When an F atom (in F5Mo; bonded to Mo; F-Mo 1.85 Å) of reacted MoF6 (split into F5Mo (on O and Sn) and F (on Sn)) on bare rutile SnO2(110) (coverage 0.78 per nm²) is calculated with r2SCAN on r2SCAN+rVV10 geometries (remark: other products may be lower; less sure, as electrons probably drifted into a level that the hole pulls down), the Bader charge of F (with the core hole, counting its charge) is 0.06 e and the adsorbate's gain of Bader electrons with the core hole (which overstates the charge transfer) is 0.45. We ran r2SCAN on r2SCAN+rVV10 geometries on an F atom (bonded to 3 Zn of the surface) of reacted MoF6 (split into F5MoO (with O from the slab, on Zn) and F (on Zn)) on bare w-ZnO(101̄0) (coverage 0.75 per nm²) (remark: other products may be lower) and found that its Bader charge of F (ground state) is -0.78 e, its Bader charge of F (with the core hole, counting its charge) is -0.05 e and its adsorbate's gain of Bader electrons with the core hole (which overstates the charge transfer) is 0.29. When an F atom (bonded to 3 Co of the surface; one of 2 alike) of the adsorbed product of the step WF5* → WF4* + F* (earlier: WF6 dissociates at its bond to F) on bare Co(0001) (coverage 1.19 per nm²) is calculated with r2SCAN on r2SCAN+rVV10 geometries (remark: the product may have lower forms), the Bader charge of F (ground state) is -0.68 e, the Bader charge of F (with the core hole, counting its charge) is -0.04 e and the adsorbate's gain of Bader electrons with the core hole (which overstates the charge transfer) is 0.47. We ran r2SCAN on r2SCAN+rVV10 geometries on a surface F atom (bonded to 2 Hf; 3.0 Å below the adsorbate-free surface's top heavy atom) beside intact adsorbed ZrCp(NMe2)3 on HfO₂(1̄11) (monoclinic, fluorinated, F coverage 18.3 nm⁻²) (coverage 0.76 per nm²) (remark: the surface is metastable, as it has a lower form; partly dissociated, with a bond stretched by over 18%; a bond of the surface opens) and found that its Bader charge of F (ground state) is -0.75 e and its Bader charge of F (with the core hole, counting its charge) is -0.02 e. We ran r2SCAN on r2SCAN+rVV10 geometries on an F atom (bonded to Si of the surface; F-surface Si 1.57 Å) of reacted MoF6 (split into F3Mo (on N) and 3 × F (on Si)) on adsorbate-free β-Si₃N₄(0001) (coverage 0.67 per nm²) (remark: the surface is metastable, as it has a lower form; other products may be lower) and found that its Bader charge of F (ground state) is -0.84 e, its Bader charge of F (with the core hole, counting its charge) is -0.02 e and its adsorbate's gain of Bader electrons with the core hole (which overstates the charge transfer) is 0.15. When an F atom (in F5W; bonded to W) of the adsorbed product of the step O-H* + WF6 → O-WF5* + HF on 4H-SiC(0001), with one OH on each top Si atom (coverage 1.02 per nm²) is calculated with r2SCAN on r2SCAN+rVV10 geometries (remark: an idealized termination; the product may have lower forms), the Bader charge of F (ground state) is -0.60 e. When an F atom (bonded to Mo, and to Si of the surface; one of 3 alike) of intact adsorbed MoF6 on bare CoSi2(111), ending in a Si-Co-Si trilayer (coverage 0.91 per nm²) is calculated with r2SCAN on r2SCAN+rVV10 geometries (remark: partly dissociated, with a bond stretched by over 18%; at best metastable, as a reacted form is lower), the Bader charge of F (ground state) is -0.87 e, the Bader charge of F (with the core hole, counting its charge) is -0.11 e, the adsorbate's gain of Bader electrons with the core hole (which overstates the charge transfer) is 0.53 and the range of the initial-state F 1s shifts over the like atoms (highest less lowest) is 0.14 eV.